Al2In2PAs3 [Pmm2] by DFT-PBE → average volume per atom 26 Å^3/atom
ZrTi2N3 [Immm] by DFT-r2SCAN → average volume per atom 10 Å^3/atom